Simulation summary

Ga6P5As (space group Cm) was studied in DFT (PBEsol), where its average nearest-neighbor distance around Ga (CN = 4) equals 2.370 Å.
In2AlGaAs4 (space group Pm) (2 + 2 superlattice) was studied in DFT (PBEsol), where its average nearest-neighbor distance around Ga (CN = 4) equals 2.467 Å and its average nearest-neighbor distance around Al (CN = 4) equals 2.465 Å.
Within DFT (PBE), AlGaAsSb (space group Pm) (1 + 1 superlattice) is found to have an average nearest-neighbor distance around Ga (CN = 4) of 2.599 Å and an average nearest-neighbor distance around Al (CN = 4) of 2.593 Å.
InGaAl2As3Sb (space group P21) (2 + 2 superlattice) was studied in DFT (PBEsol), where its average nearest-neighbor distance around Ga (CN = 4) equals 2.529 Å and its average nearest-neighbor distance around In (CN = 4) equals 2.656 Å.
Within DFT (PBEsol), Al2Ga2P2AsSb (space group Cm) (2 + 2 superlattice) is found to have an average nearest-neighbor distance around Ga (CN = 4) of 2.474 Å and an average nearest-neighbor distance around Al (CN = 4) of 2.449 Å.
Within DFT (PBEsol), Ga3PAsSb (space group Cm) is found to have an average nearest-neighbor distance around Ga (CN = 4) of 2.486 Å.
Al2Ga2PAs2Sb (space group Cm) (2 + 2 superlattice) was studied in DFT (PBE), where its average nearest-neighbor distance around Ga (CN = 4) equals 2.519 Å and its average nearest-neighbor distance around Al (CN = 4) equals 2.513 Å.